DFT results

compound & space group & system & functional & remark & result \\
\hline
BN & F-43m, #216 & pair made of B-site C and N-site O, spin-1/2 defect with charge +1 in a roughly C_3v configuration & r2SCAN on HSE06 geometries & - & net spin on all the B atoms 0.15 electrons; net spin on all the C atoms 0.69 electrons; net spin on all the N atoms 0.07 electrons; net spin on all the O atoms 0.08 electrons \\
4H-SiC & - & pair made of Si-site B and Si-site Mg, 4H structure, defect charge -1, electron spin 1, pair of quasicubic Si lattice sites, roughly C1 symmetry & PBEsol on HSE06 geometries & the ground state is unsure & net spin on all the B atoms 0.01 electrons; net spin on all the C atoms 1.76 electrons; net spin on all the Mg atoms 0.09 electrons; net spin on all the Si atoms 0.14 electrons \\
zircon-type HfSiO$_{4}$ & - & pair made of Si-site B and Si-site P, spin-1/2 center with charge -1 and roughly C1 symmetry & r2SCAN on HSE06 geometries & this charge is never the stable one & net spin on all the B atoms 0.00 electrons; net spin on all the Hf atoms 0.05 electrons; net spin on all the O atoms 0.46 electrons; net spin on all the P atoms 0.48 electrons; net spin on all the Si atoms 0.01 electrons \\